Calculated properties

Crystal; Theory; Total magnetic moment per atom [μ_B/atom]
wolframite-type manganese molybdate; HSE06; 0.00